Calculated properties

At the GGA-PBEsol level, the (100) surface of Ti2CN (Pmmn) (4.5 Å film) shows an average nearest-neighbour interatomic distance of 2.062 Å, a film thickness measured between the outermost atomic centers of 3.083 Å and a shortest nearest-neighbor distance of 2.017 Å. At the GGA-PBE level, the (11-20) surface of Fe2SeTe (P-6m2) (6.0 Å film) shows an average nearest-neighbour interatomic distance of 2.341 Å, a film thickness measured between the outermost atomic centers of 6.178 Å and a shortest nearest-neighbor distance of 2.201 Å.